Simulation summary

When tetragonal La-Ti-Ir-Ga compound LaTiIr2Ga (I-4m2, no. 119) is calculated with PBEsol (remark: without LO-TO splitting), the highest optical phonon frequency at Γ is 266 cm^-1. When trigonal GeBi4Te7 (P-3m1, no. 164) is calculated with rVV10 (remark: without LO-TO splitting), the highest optical phonon frequency at Γ is 138 cm^-1.